Computed values

1. gaseous TiBr3, name: titanium tribromide: binary-encounter-Bethe (BEB) theory on Hartree-Fock orbitals with an ωB97M-V threshold (remark: not checked against measurements; its ionization threshold is unsure; Hartree-Fock's electronic state may differ from DFT's) peak electron-impact total ionization cross section (TICS) 14.5 Å², E(σ<sub>max</sub>) for electron-impact ionization 64 eV
2. gaseous InMe2(SiCl3), name: dimethyl(trichlorosilyl)indium: binary-encounter-Bethe (BEB) theory on Hartree-Fock orbitals with an ωB97M-V threshold (remark: not checked against measurements) peak electron-impact total ionization cross section (TICS) 21.5 Å², E(σ<sub>max</sub>) for electron-impact ionization 72 eV
3. gaseous TaF, name: tantalum monofluoride: binary-encounter-Bethe (BEB) theory on Hartree-Fock orbitals with an ωB97M-V threshold (remark: not checked against measurements; its ionization threshold is unsure; Hartree-Fock's electronic state may differ from DFT's) peak electron-impact total ionization cross section (TICS) 6.29 Å², E(σ<sub>max</sub>) for electron-impact ionization 65 eV
4. gaseous ZrOCl2, name: dichlorooxozirconium: binary-encounter-Bethe (BEB) theory on Hartree-Fock orbitals with an ωB97M-V threshold (remark: not checked against measurements; Hartree-Fock's electronic state may differ from DFT's) peak electron-impact total ionization cross section (TICS) 11.3 Å², E(σ<sub>max</sub>) for electron-impact ionization 76 eV
5. gaseous Mo(CO)4(NH3), name: amminetetracarbonylmolybdenum: binary-encounter-Bethe (BEB) theory on Hartree-Fock orbitals with an ωB97M-V threshold (remark: not checked against measurements; Hartree-Fock's electronic state may differ from DFT's) peak electron-impact total ionization cross section (TICS) 19.6 Å², E(σ<sub>max</sub>) for electron-impact ionization 84 eV
6. gaseous WMe3, name: trimethyltungsten: binary-encounter-Bethe (BEB) theory on Hartree-Fock orbitals with an ωB97M-V threshold (remark: not checked against measurements; Hartree-Fock's electronic state may differ from DFT's) peak electron-impact total ionization cross section (TICS) 15.1 Å², E(σ<sub>max</sub>) for electron-impact ionization 69 eV
7. gaseous Ir(hfac), name: (hexafluoroacetylacetonato)iridium: binary-encounter-Bethe (BEB) theory on Hartree-Fock orbitals with an ωB97M-V threshold (remark: not checked against measurements; Hartree-Fock's electronic state may differ from DFT's) peak electron-impact total ionization cross section (TICS) 21.4 Å², E(σ<sub>max</sub>) for electron-impact ionization 100 eV
8. gaseous BF3(PMe3), name: trifluoro(trimethylphosphine)boron: binary-encounter-Bethe (BEB) theory on Hartree-Fock orbitals with an ωB97M-V threshold (remark: not checked against measurements) peak electron-impact total ionization cross section (TICS) 14.9 Å², E(σ<sub>max</sub>) for electron-impact ionization 92 eV
9. gaseous CHF=CH, name: 2-fluorovinyl radical: binary-encounter-Bethe (BEB) theory on Hartree-Fock orbitals with an ωB97M-V threshold peak electron-impact total ionization cross section (TICS) 4.96 Å²
10. gaseous NbH4, name: niobium tetrahydride: binary-encounter-Bethe (BEB) theory on Hartree-Fock orbitals with an ωB97M-V threshold (remark: not checked against measurements; Hartree-Fock's electronic state may differ from DFT's) peak electron-impact total ionization cross section (TICS) 6.97 Å², E(σ<sub>max</sub>) for electron-impact ionization 63 eV
11. gaseous Mo(tBu)F5, name: (tert-butyl)pentafluoromolybdenum: binary-encounter-Bethe (BEB) theory on Hartree-Fock orbitals with an ωB97M-V threshold (remark: not checked against measurements; Hartree-Fock's electronic state may differ from DFT's) peak electron-impact total ionization cross section (TICS) 17.2 Å², E(σ<sub>max</sub>) for electron-impact ionization 101 eV
12. gaseous SiHBr3, name: tribromosilane: binary-encounter-Bethe (BEB) theory on Hartree-Fock orbitals with an ωB97M-V threshold (remark: not checked against measurements) peak electron-impact total ionization cross section (TICS) 14.4 Å², E(σ<sub>max</sub>) for electron-impact ionization 63 eV